{"compound": "C₄H₅N₃Se", "space_group": "P1̄", "system": "3 GPa", "method": "LAK", "calculated minimum vertical band gap [eV]": 3.542}
{"compound": "CrMoO₆V₂", "space_group": "R3", "method": "GGA-PBEsol", "total magnetic moment per atom [Bohr magnetons per atom]": 0.06}
{"compound": "C10H10O4Te2", "space_group": "P-1", "system": "at 1.5 GPa", "method": "evGW0@r2SCAN", "calculated band gap [eV]": 4.60}
{"compound": "CaCdO₇V₂", "space_group": "C2", "method": "GGA-PBEsol", "V/N [A^3/atom]": 14.2}
{"compound": "Zn2Fe3Ge", "space_group": "R-3m", "method": "PET-OMat-S (machine-learned potential)", "ΔE_f [eV per atom]": 0.08}
{"compound": "As₄Lu₃Zr", "space_group": "Cmmm", "method": "r2SCAN meta-GGA", "V/N [A^3/atom]": 22.0}
{"compound": "Ni2CuIn5", "space_group": "Imm2", "method": "HSE03", "calculated band gap [eV]": 0.00}
{"compound": "C₂P₂Ti₃V", "space_group": "P3̄m1", "method": "HSEsol", "V/N [A^3/atom]": 11.7}